HSE06+D3(BJ) gives BiSb₃S₂Se₂Te₂ (Cm) (remark: doubtful: it includes the strain energy of another functional's geometry) an excess enthalpy over a mechanical mixture of C2/m Sb₂SSeTe and C2/m Bi₂SSeTe of -3.034 meV/atom.